First-principles data

DFT-r2SCAN predicts that costibite CoSbS has a D(E) averaged from about 0.2 eV below to about 0.2 eV above EF of 0.082 states/eV per atom.
In the lab, MnRh (tetragonal CuAu (L1_0) type, P4/mmm) shows an ordered moment of 2.3 μB (for Mn, 77 K, neutron diffraction). DFT-PBEsol predicts that B2 MnRh has a D(E) averaged from about 0.2 eV below to about 0.2 eV above EF of 0.766 states/eV per atom, an average Fermi velocity of 4.104 10⁵ m/s, a spin polarization near the Fermi level of 76.34 % and a max. atomic spin moment ms of 3.385 μB.
DFT-r2SCAN predicts that a Cu(111) slab (10.3 Å film) has a D(E) averaged from about 0.2 eV below to about 0.2 eV above EF of 0.298 states/eV per atom.
DFT (LDA) gives the (11-20) surface of AlNbN2 [R-3m] (7.2 Å film) a D(E) averaged from about 0.2 eV below to about 0.2 eV above EF of 0.342 states/eV per atom.
PBE+D3(BJ) gives a sheet of Nb₄FeSe₈ [C2/m] (1 layer) a D(E) averaged from about 0.2 eV below to about 0.2 eV above EF of 0.423 states/eV per atom.
vdW-DF-cx predicts that the (11-20) surface of ZrTiN2 [R-3m] (9.3 Å film) (remark: doubtful) has a D(E) averaged from about 0.2 eV below to about 0.2 eV above EF of 0.385 states/eV per atom.
DFT-PBEsol gives a TiPtSi₂(010) slab [P2₁/m] (7.4 Å film) a D(E) averaged from about 0.2 eV below to about 0.2 eV above EF of 0.794 states/eV per atom.
DFT-PBEsol predicts that the (10-10) surface of TiMoN2 [P-3m1] (4.9 Å film) has a D(E) averaged from about 0.2 eV below to about 0.2 eV above EF of 0.517 states/eV per atom.